Calculated properties

DD-PBE0 on HSE06 geometries run on zincite (zinc oxide), vacancy-Ag pair (VZn–AgZn), charge 0, spin 1/2, about Cs symmetry, nucleus: Zn with 4 O at 1.94 to 2.01 Å, 2.01 Å from the atom with the most spin (remark: the isotropic part lacks core polarization) finished: ⁶⁷Zn Fermi contact parameter a = -17.5 MHz, ⁶⁷Zn anisotropic hyperfine constant b (A∥ = a + 2b) = -1.60 MHz
DD-PBE0 on HSE06 geometries run on IGZO (P2/m), N-N pair (NO–NO), Ga and Zn ordered in rows, charge -1, spin 1/2, on the O site with 2 Ga and 2 Zn at a mean 2.03 Å and the O site with 2 Ga and 2 Zn at a mean 2.03 Å, about C1 symmetry, nucleus: Zn with 1 N at 1.98 Å and 3 O at 1.98 to 2.01 Å, 1.98 Å from the atom with the most spin (remark: the isotropic part lacks core polarization) finished: ⁶⁷Zn Fermi contact parameter a = -23.7 MHz, ⁶⁷Zn anisotropic hyperfine constant b (A∥ = a + 2b) = -1.38 MHz